diamond cubic Si (space group Fd-3m), Sb on Si's site next to a vacancy of Si, in its lowest form at each charge by HSE06 hybrid DFT (remark: the spin is unsure; a charge isn't stable at this strain) => (0/-1) transition level above the valence band maximum under -2% biaxial (001) in-plane strain, for the lowest-energy orientation 0.938 eV, (0/-1) transition level above the valence band maximum under +2% biaxial (001) in-plane strain, for the lowest-energy orientation 0.804 eV
an extra Br atom in amorphous TiSi, mean over cells, without zero-point energy by r2SCAN meta-GGA (remark: not checked against measurements; a site's energy may be too low, if the glass itself settled; a most stable site has a host atom moved to another place, and a lower one may have been missed; a learned potential made the glass) => ΔE_sol per atom from Br2(g) at the lowest-energy site 0.38 eV
ZrHfO4 (space group Pc, no. 7), W-on-Hf substitution (W_{Hf}), polar orthorhombic phase, Hf and Zr in alternate (001) planes, charge -2, spin 1, about C1 symmetry, nucleus: O with 2 Zr at 1.99 to 2.10 Å and 1 W at 2.07 Å, 2.07 Å from the atom with the most spin by PBEsol on HSE06 geometries (remark: this charge is never the stable one) => ¹⁷O isotropic hyperfine coupling constant -1.25 MHz, ¹⁷O dipolar hyperfine coupling T (A∥ = a_iso + 2T) 2.81 MHz, N↑ − N↓ in the atom's Voronoi cell 0.094 electrons
the reaction TiF4* → TiF3* + F* on Al-terminated Al3Ti(110) precovered with 5.7 C2H5 per nm², 1.4 nm² cell by harmonic transition-state theory on RPBE//rev-vdW-DF2 (remark: the surface itself rearranges; the layer rearranges into a higher form than its reference, and a lower one may exist; an adsorbed state may be short-lived; the barrier may be too high, as the path starts above the reactants' lowest state; the saddle has no imaginary mode on a rigid slab; may be too fast, as any rise to the separated fragments isn't counted; the reactant is unbound in this method, so this means little) => log10(k_1/s⁻¹), forward step, T = 200 °C 4.1, log10(k_1/s⁻¹), forward step, T = 300 °C 5.6, log10(k_1/s⁻¹), forward step, T = 400 °C 6.7
amorphous In-Ga-Zn-O (In:Ga:Zn = 2:1:2), O atom (bonded to 4 Zn; 3.77 Å from the defect) at interstitial H (charge -1; as H on metal; nearest metals Zn at 1.6 Å, In at 1.9 Å, Ga at 3.4 Å, Zn at 3.5 Å and Zn at 3.5 Å) by LAK on r²SCAN geometries (remark: such values missed their lab check; a learned potential made the glass; usually not the lowest form at this charge) => electric quadrupole coupling constant C_Q of the O-17 nucleus 1.14 MHz
amorphous HfO2 with a surface OH density of 6.7 nm⁻², C atom (in C12H33HfN4; bonded to 3 H and C; one of 4 alike) of reacted Hf(NEtMe)4 (turned into C12H33HfN4 (with H from the slab, on O)), coverage 0.42 per nm² by PBEsol ΔSCF on r²SCAN+rVV10 geometries (remark: its lab check passed, but had no case like this; one small patch, and a learned potential made the glass; other products may be lower) => BE(C 1s) relative to E_vac of the surface prior to adsorption (single-line experimental calibration) 289.37 eV
exchange reaction RuF5(g) + Al(CH3)2Cl(g) → RuClF4(g) + Al(CH3)2F(g) by ωB97X-D3(BJ) => R_Ru–F (reacting bond in reactant 1) 1.83 Å, Mayer bond order of the reacting Ru-F bond in the first reactant 0.89, Ru partial charge in the first reactant (Hirshfeld scheme) 1.02 e, r(Al-Cl) for the reacting bond of reactant 2 2.11 Å, MBO(Al–Cl) for the reacting bond in the second reactant 1.14, Hirshfeld charge of the aluminum atom in the second reactant 0.58 e
bare α-Al2O3(1-102), surface O atom (bonded to H and 3 Al; donating an H bond to S; 0.1 Å above the adsorbate-free surface's top heavy atom) beside reacted EtSH (split into C2H5S (on Al) and H (on O)), coverage 0.82 per nm² by PBEsol ΔSCF on r²SCAN+rVV10 geometries (remark: its lab check passed, but had no case like this; other products may be lower) => BE(O 1s) relative to E_vac of the surface prior to adsorption (single-line experimental calibration) 537.40 eV, O 1s binding energy shift relative to the substrate peak 1.28 eV
α-cristobalite SiO2(101) with 4.9 single silanols per nm², reaction O-NbF4* + H2O → O-NbF3(OH)* + HF (co-reactant's ligand exchange; following O-H* + NbF5 → O-NbF4* + HF; the grafted Nb is bonded to one O and one OH of the surface), 1.63 nm² cell by HSE06-D3(BJ)//r²SCAN+rVV10 => computed band gap of the thin slab before the reaction step (surface states included) 5.40 eV, E_HOMO (slab, vs. vacuum, before reaction) -9.33 eV, position of the initial slab's lowest empty electronic state relative to E_vac -3.93 eV, computed E_gap (thin slab, incl. surface states, TS) 5.91 eV, computed band gap of the thin slab after the reaction step (surface states included, any gas-phase product removed) 5.58 eV, vacuum-referenced highest occupied level of the reacted slab once any volatile product has desorbed -9.24 eV
gas-phase dissociative ionization e⁻ + ScCp2Br → ScCp2 + Br⁺ + 2 e⁻ by r²SCAN-D4//ωB97X-D3(BJ) (remark: not checked against measurements) => 0 K thermochemical threshold energy 16.25 eV
the aqueous cleavage of the Ge-O bond of Ge(GeH3)3-OGeH3 (a cluster model of germanium's native oxide) by HF2⁻, 3 further explicit waters, etchant at 1 mol/L, associative path by ωB97M-V/SMD//B3LYP-D4 (remark: this method missed its lab check) => relative electronic energy of the pre-reactive complex (separated reactants set to zero) -40.2 kJ mol⁻¹, E_elec rel. to isolated reactants (INT, adduct) -24.5 kJ mol⁻¹, electronic energy of the second transition state relative to the separated reactants (Ge-F forms, Ge-O breaks and H transfer) -1.7 kJ/mol, relative electronic energy of the product complex (separated reactants set to zero) -53.4 kJ mol⁻¹
interstitial H at the coincidence interface of Si-terminated NiSi2(111) with O-terminated α-quartz SiO2(0001), one solute atom per 0.88 nm², matched at 7:4 surface cells, rotated by 19.1°, SiO2 strained by 2.4% and 2.4% by DFT (PBEsol) (remark: the same calculation in r2SCAN missed its lab check; an idealized interface, with no sites tried inside the SiO2; the partner has distorted; the conductor would break within itself first; the bare oxygen-rich face may have a lower form) => Rice-Wang change in work of separation per solute atom, solute on the NiSi2 fracture surface (negative if embrittling) -0.24 eV
GeSe2 in the amorphous state, one CH4 molecule by transition-state theory on r²SCAN+rVV10 (remark: not checked against measurements; a learned potential made the glass; uncertain by an order of magnitude or more; a real film may be far more permeable; in some cells the gas only turns or shifts at the saddle, or the barrier is only a lower bound for its path, or a lower path may be missing) => median log10 gas permeability over 5 cells (mol·m⁻¹·s⁻¹·Pa⁻¹, dilute limit, 25 °C) -30.0, median log10 gas permeability over 5 cells (mol·m⁻¹·s⁻¹·Pa⁻¹, dilute limit, 200 °C) -24.3, median log10 gas permeability over 5 cells (mol·m⁻¹·s⁻¹·Pa⁻¹, dilute limit, 400 °C) -21.4
gaseous Pt(CO)3(NMe3), name: tricarbonyl(trimethylamine)platinum by binary-encounter-Bethe (BEB) theory on G0W0 levels//ωB97X-D3(BJ) (remark: not checked against measurements) => ⟨σ_ion v⟩ for Maxwellian electrons at kT_e = 2 eV 1e-15 m³/s, ⟨σ_ion v⟩ for Maxwellian electrons at kT_e = 3 eV 6.7e-15 m³/s, ⟨σ_ion v⟩ for Maxwellian electrons at kT_e = 5 eV 3.8e-14 m³/s, ⟨σ_ion v⟩ for Maxwellian electrons at kT_e = 10 eV 1.9e-13 m³/s
transition state 2 of the aqueous-phase Zr(OH)3-OZr(OH)3 + H2SO4 reaction (Zr–O scission, cluster model of ZrO2), 3 further explicit waters, etchant at 1 mol/L, its parts already together, a path on which the metal first binds the new group; at this point: H transfer by ωB97M-V/SMD//B3LYP-D4 => Zr–O(leaving group) Wiberg bond index 0.66
the reaction Si3H8* → SiH3SiH2* + SiH3* on Si-terminated PtSi(011) (axes b < a < c) precovered with 5.1 F per nm², 1.58 nm² cell by RPBE//rev-vdW-DF2 (remark: the barrier may be too high, as the path starts above the reactants' lowest state; the surface itself rearranges; the layer rearranges into a higher form than its reference, and a lower one may exist) => E_a,rev (from separately adsorbed products) 3.51 eV, transition-state level on the energy profile, with the gas-phase reactant as zero 4.05 eV
[Ce(C2H6O7P2)(OH)(H2O)5]⁺ in aqueous solution, dodecahedral, singlet, ligand bound by 2 phosphoryl O, protonated at alcohol O and phosphoryl O ×2; ligand, in any protonation state: 1-hydroxyethane-1,1-diphosphonate by ωB97M-V/SMD//B3LYP-D4 with 12 explicit outer waters => net intrinsic atomic orbital charge of the outer-sphere water molecules 0.49 e
rutile TiO2, Au-on-Ti substitution (Au_{Ti}), net spin 0 μB at charge +1 and 1 μB at charge 0 by HISS (remark: one charge is never the lowest (negative U); depends on the cell's size; a lower state was found; such values missed their lab check) => vertical optical emission energy, conduction band to defect, charge +1 before capture 0.75 eV, vertical absorption energy for exciting an electron from the defect at charge 0 to the conduction band 3.20 eV
cubic W (space group Pm-3n, no. 223), Pd interstitial (Pd_{i}) by optB86b-vdW on r²SCAN geometries (remark: not checked against measurements) => solution energy of Pd relative to bulk Pd 7.14 eV
an O vacancy with added 2 H near the interface of amorphous HfO2 on amorphous SiO2, 1.5 Å into the amorphous SiO2 from interface 1 by HISS (remark: one site in one model; the passivant doesn't stay bonded at the defect; includes a wider rearrangement of the stack; an unsure charge correction; its depth differs with its charge; not checked against measurements) => binding energy against dissociation into 2 free H atoms (positive = bound), at E_F = E_V of amorphous HfO2 11.25 eV
CoSi (space group P213), randomly placed interstitial O atoms, 6.2 per 100 lattice sites, begun with parallel moments by DFT (PBEsol) => minimum interatomic distance r_min for O-O pairs 2.38 Å, d_min(O–Co) 1.78 Å, d_min(O–Si) 1.70 Å, minimum interatomic distance r_min for Co-Co pairs 2.36 Å, d_min(Co–Si) 2.06 Å, minimum interatomic distance r_min for Si-Si pairs 2.41 Å
reaction 1/2 [Cu(Me-amd)]2(g) + 1/4 O3(g) → Cu(s) + 3/4 HMe-amd(g) + 1/4 CH3NC(CH3)NCO(g) + 1/4 O2(g), HMe-amd: N,N'-dimethylacetamidine, Me-amd: N,N'-dimethylacetamidinate by rev-vdW-DF2 (remark: this method missed its lab check, putting depositions too far uphill) => ΔE_elec of reaction -1.13 eV, Δ_rG at 200 °C, p_i = 1 bar for every gas -1.60 eV, Δ_rG at 300 °C, p_i = 1 bar for every gas -1.70 eV, Δ_rG at 400 °C, p_i = 1 bar for every gas -1.79 eV
Ga-Zn-O in the amorphous phase (Ga:Zn at. ratio 1:5), Ga atom (with a share of the trapped electrons; neighbours O at 1.85, 1.85 and 1.90 Å; nearest metal Zn at 2.53 Å; 2.56 Å from the defect) at interstitial H (charge -1; as a hydroxyl; nearest metals Zn at 2.3 Å, Zn at 2.4 Å, Zn at 2.6 Å, Ga at 2.6 Å and Zn at 2.6 Å) by LAK on r²SCAN geometries (remark: such values missed their lab check; a learned potential made the glass; metals trap two of the electrons, and in HSE06 such forms are almost never as stable as charge +1; includes a lasting rearrangement of the glass) => gallium-71 quadrupolar coupling C_Q 8.6 MHz, EFG tensor asymmetry 0.83
amorphous In-Ga-Zn-O (In:Ga:Zn = 2:3:1), Ga atom (bonded to 4 O; 3.96 Å from the defect) at interstitial H (charge +1; as a hydroxyl; nearest metals Zn at 2.3 Å, Zn at 2.4 Å, Ga at 2.4 Å, Ga at 2.5 Å and In at 3.0 Å) by LAK on r²SCAN geometries (remark: such values missed their lab check; a learned potential made the glass) => gallium-71 quadrupolar coupling C_Q 21.6 MHz
CH3CH2OH(ads) → CH3CHOH(ads) + H(ads) on Ru(0001) with 1.3 nm⁻² of preadsorbed hexafluoroacetylacetonate, 1.59 nm² cell, hfac: hexafluoroacetylacetonate by harmonic transition-state theory on RPBE//rev-vdW-DF2 (remark: any barrier to entering the layer is left out) => common logarithm of the reaction probability per surface collision from the gas phase at 300 °C, layer blocking not included -10.0
clean (10-10) surface of wurtzite ZnO, F atom (in F5W; bonded to W; F-W 1.83 Å; one of 3 alike) of the adsorbed product of the step WF6 → WF5* + F*, coverage 0.75 per nm² by r²SCAN on r²SCAN+rVV10 geometries (remark: the product may have lower forms; less sure, as electrons probably drifted into a level that the hole pulls down) => Bader charge of F with the core hole (hole charge included) 0.06 e, Bader electrons gained by the adsorbate upon core-hole creation (overestimates the charge transfer) 0.35
β-Si3N4(0001) surface terminated with 6.0 NH2 and 6.0 NH per nm², band of the bend of NH bonded to two Si (the lower in wavenumber of 2 such; one mode per cell) at the reacting site after the step N-H* + N-Hf(NH2)3* → (N)2Hf(NH2)2* + NH3 (earlier: HfCl4 binds at N-H and loses Cl as HCl, then NH3 replaces the grafted group's Cl with NH2, releasing HCl (three times)), 1.5 nm² cell by DFT (PBEsol) (remark: such values missed their lab check in r2SCAN+rVV10; the product may have lower forms; less sure, as it couples to atoms that were held) => harmonic normal-mode frequency 692 1/cm
solid Fe(C8H7)(C5H5) (C8H7 has SMILES CC#Cc1ccc[cH-]1), molecular crystal, space group P-1, 4 formula units per primitive cell by rev-vdW-DF2 => average Fe–C bond length 2.037 Å, shortest C···H contact between neighbouring molecules 2.60 Å, intermolecular d_min(H···H) 2.13 Å, intermolecular d_min(C···C) 3.38 Å, shortest Fe···C contact between neighbouring molecules 4.20 Å
isolated Sn adatom at a close-packed step edge of Nb(110) by transition-state theory on r²SCAN+rVV10 with PBEsol's prefactor (remark: this method missed its lab check on barriers; the program warned about an electronic state; the slab's magnetism may be an artefact) => interlayer mass-transport rate per path, hopping mechanism, downward, at 25 °C 6.7e-05 s⁻¹, interlayer mass-transport rate per path, hopping mechanism, downward, at 100 °C 0.14 s⁻¹, interlayer mass-transport rate per path, hopping mechanism, downward, at 250 °C 820 s⁻¹, interlayer mass-transport rate per path, hopping mechanism, downward, at 400 °C 100000 s⁻¹
amorphous In-Ga-Zn-O (In:Ga:Zn = 4:1:1), O atom (bonded to 1 In and 2 Ga; to 2 In and 2 Ga without the defect; 1.93 Å from the defect) at an O vacancy (charge +2; the missing O was bonded to 2 In and 1 Ga; nearest metals In at 2.0 Å, Ga at 2.1 Å, In at 2.7 Å, Zn at 3.1 Å and Ga at 3.1 Å) by r2SCAN meta-GGA (remark: not checked against measurements; a learned potential made the glass; without the cell's charged background, about 0.2 eV higher per unit of positive charge; with the core hole its sign may differ) => ΔE_B(O 1s, initial state) with respect to the pristine-film O average 0.54 eV, initial-state ΔBE(O 1s) vs. the same atom without the defect 0.47 eV
C_O point defect close to the interface of amorphous Al2O3 on amorphous InGaZn4O7, 6.6 Å into the amorphous InGaZn4O7 from interface 1 by HISS (remark: one site in one model; the glass itself may hold the carrier; a nearby site is lower; a lower state of another sort isn't counted; includes a wider rearrangement of the stack; an unsure charge correction; the same calculation in HSE06 missed its lab check) => (+6/+4) charge transition level above the VBM of amorphous InGaZn4O7 2.47 eV
clean AlN(0001)-(2×2) surface with Al adatoms, reaction NH2N(CH3)2(g) → NH2* + N(CH3)2* (dissociative adsorption; NH2 goes to the Al rest atom and N(CH3)2 to the Al adatom) at an adatom and the nearest rest atom (bare Al and bare Al), 1.00 nm² cell by transition-state theory on r²SCAN+rVV10 (remark: this method missed its lab check on barriers) => log10(k/s⁻¹) from the adsorbed state at 1100 °C 11.9, log10(k/s⁻¹) from the adsorbed state at 1350 °C 12.1, log10(k/s⁻¹) from the adsorbed state at 1600 °C 12.3